Compound	Symmetry	System	Theory	Result
Ta5W4Cu	P4/mmm, tetragonal	-	DFT (PBEsol)	volume 16 Å³ per atom
Ca2Pd2Si	Fdd2, orthorhombic	Sc(Ca) defect, 1 in every 12 substituted	DFT (PBEsol)	substitution energy 0.3 eV
(100)-oriented In4AlSb5 surface	I-4m2, tetragonal	6.9 Å thick layer	BEEF-vdW	ionization potential 4.8 eV
(100)-oriented ScHfSn surface	P4/nmm, tetragonal	6.3 Å thick layer	r2SCAN+SOC	work function 3.7 eV